- S located at the Σ7 (0001) twist grain boundary of hcp Ru, 1.33 nm² per solute atom: r²SCAN (remark: this method missed its lab check) segregation energy at the preferred site with respect to the substitutional position in bulk Ru (negative = exothermic) -1.49 eV